Simulation summary

Compound  Space group  System  Method  Remark  Surface energy σ [J/m2]
orthorhombic Ba$_3$Au$_4$  Immm  (010) surface, 11.7 Å film  DFT-PBEsol  -  0.63
tetragonal CsTcO$_4$  -  (001) surface, 7.0 Å film  hybrid DFT (HSE06)  -  0.10
hexagonal CsSnSb  P6$_3$mc  (11-20) surface, 6.7 Å film  DFT (r2SCAN)  -  0.23
HfTiGe4  C2/m  (110) surface, 8.9 Å film  hybrid DFT (HSE06)  doubtful: it includes the strain energy of another functional's geometry  1.20
BaCuGa2  Cmcm  (001) surface, 3.5 Å film  hybrid DFT (HSE06)  doubtful: it includes the strain energy of another functional's geometry  0.94
tetragonal RuCuAl$_4$  P4/mmm  (101) surface, 6.7 Å film  DFT (LDA)  doubtful: it includes the strain energy of another functional's geometry  1.41
rhombohedral MgSc$_2$Hf  R-3m  (10-10) surface, 5.5 Å film  hybrid DFT (HSE06)  doubtful: it includes the strain energy of another functional's geometry  1.32
tetragonal Nb$_4$WGe$_3$  I4/mcm  (101) surface, 11.4 Å film  hybrid DFT (HSE06)  doubtful: it includes the strain energy of another functional's geometry  2.07
Sc2PBi  P63/mmc  (11-20) surface, 5.7 Å film  DFT-PBEsol  -  1.32
ZrPd7As2  I4/mmm  (100) surface, 4.0 Å film  DFT (r2SCAN)  -  1.36
Sc5As4Se  I4/m  (110) surface, 6.0 Å film  DFT-PBEsol  -  1.30
tetragonal UAs$_2$  P4/nmm  (100) surface, 3.9 Å film  DFT-PBEsol  -  1.21
orthorhombic Hf$_2$CrN$_3$  Immm  (001) surface, 18.4 Å film  hybrid DFT (HSE06)  doubtful: it includes the strain energy of another functional's geometry  2.84
rhombohedral ordered PbS$_{0.25}$Se$_{0.5}$Te$_{0.25}$  R3m  (11-20) surface, 10.8 Å film  DFT-PBEsol  -  0.44
monoclinic Cd$_2$HgTe$_3$  Cc  (010) surface, 6.9 Å film  Stillinger-Weber (force field)  -  0.50
orthorhombic PbO  P2$_1$2$_1$2$_1$  (001) surface, 13.0 Å film  MACE-MPA-0 (machine-learned potential)  -  0.22